Simulation summary

C10H18N2O8Zn (P21/c, No. 14) by r2SCAN+rVV10 -> quadrupole coupling size (Zn) 9.89 MHz, highest NQR line (Zn) 2.94 MHz